{"compound": "SrAuP", "space_group": "Immm", "method": "PET-OMat-S (machine-learned potential)", "bulk modulus [GPa]": 65}